Simulation summary

- tetragonal Co1 F4 Rb2(0 0 1) (I4/mmm, tetragonal): r2SCAN E_vac − E_VBM 2.99 eV
- DySCl (P21/c): r2SCAN+rVV10 atomic volume 24.1 Å³ per atom